At the hybrid DFT (HSE06) level, Ca5P8 [C2/m, #12] (-1% (001) biaxial strain) shows a calculated bandgap energy of 1.87 eV.